Simulation summary

| crystal | system | method | remark | core-level Zn 2p binding-energy shift (relative to its element's mean in the defect-free film) [eV] |
|---|---|---|---|---|
| a-GaZnO (Ga:Zn = 1:5) | Zn atom (with a share of the trapped electrons; neighbours O at 1.93, 1.97 and 2.16 Å; nearest metal Zn at 2.38 Å; 1.95 Å from the defect) at an O vacancy (charge 0; the missing O was bonded to 5 Zn; nearest metals Zn at 1.9 Å, Zn at 2.0 Å, Zn at 2.1 Å, Zn at 2.4 Å and Zn at 2.6 Å) | HSE06 ΔSCF on r2SCAN geometries | not checked against measurements; a learned potential made the glass | -0.08 |
| non-crystalline In–Ga–Zn oxide with [In]:[Ga]:[Zn] = 5:1:6 | Zn atom (neighbours O at 1.92, 2.02 and 2.04 Å; H at 1.63 Å; nearest metal Zn at 2.91 Å; 1.63 Å from the defect) at interstitial H (charge -1; as H on metal; nearest metals Zn at 1.6 Å, Zn at 1.9 Å, In at 2.0 Å, Zn at 2.2 Å and In at 3.4 Å) | r2SCAN ΔSCF | not checked against measurements; a learned potential made the glass; usually not the lowest form at this charge; without the cell's charged background, about 0.2 eV higher per unit of positive charge | 0.49 |
| amorphous Ga-Zn oxide (Ga:Zn = 1:1) | Zn atom (neighbours O at 1.97, 2.07, 2.08 and 2.22 Å; H at 1.65 Å; nearest metal Zn at 2.97 Å; 1.65 Å from the defect) at interstitial H (charge -1; as H on metal; nearest metals Zn at 1.7 Å, Zn at 1.8 Å, Ga at 3.0 Å, Ga at 3.1 Å and Ga at 3.1 Å) | HSE06 ΔSCF on r2SCAN geometries | not checked against measurements; a learned potential made the glass; usually not the lowest form at this charge; without the cell's charged background, about 0.2 eV higher per unit of positive charge | -0.63 |
| non-crystalline In–Ga–Zn oxide with [In]:[Ga]:[Zn] = 2:3:1 | Zn atom (with a share of the trapped electrons; neighbours O at 1.92, 1.93 and 1.98 Å; nearest metal Ga at 2.32 Å; 4.32 Å from the defect) at interstitial H (charge -1; as a hydroxyl; nearest metals In at 2.6 Å, Ga at 2.8 Å, In at 2.9 Å, Ga at 3.0 Å and In at 3.1 Å) | r2SCAN ΔSCF | not checked against measurements; a learned potential made the glass; metals trap two of the electrons, and in HSE06 such forms are almost never as stable as charge +1; includes a lasting rearrangement of the glass; without the cell's charged background, about 0.2 eV higher per unit of positive charge | -0.64 |